{"compound": "CuAu-I ordered InGaAs2", "space_group": "P-4m2", "system": "+0.75% biaxial strain in the (001) plane", "method": "DFT-PBE", "lowest zone-centre optic mode frequency (negative when imaginary) [cm-1]": 60.77}
{"compound": "Mg3ZnS4", "space_group": "Pm-3m", "system": "-1.5% biaxial strain in the (001) plane", "method": "DFT-PBE", "remark": "doubtful", "lowest zone-centre optic mode frequency (negative when imaginary) [cm-1]": 30.71}